When Ag2Ta2O7 (Fd-3m) is calculated with DFT-r2SCAN, the states at the Fermi level is 0.31 per eV per atom.
We ran DFT-r2SCAN on Ti3C2 MXene (P63/mmc) and found that its mean Bader charge (Ti) is 1.34 e and its mean Bader charge (C) is -2.01 e.
When Pt₃Rh₂Se₁₀ (P3̄m1) is calculated with r²SCAN+rVV10, the mean interband ε2 from 800 to 2500 nm is 30.
When Ba₂SrAlSi₂ (Ibam) is calculated with DFT-r2SCAN, the nearest neighbours (Al–Si) is 2.61 Å, the nearest neighbours (Sr–Si) is 3.18 Å and the nearest neighbours (Ba–Si) is 3.27 Å.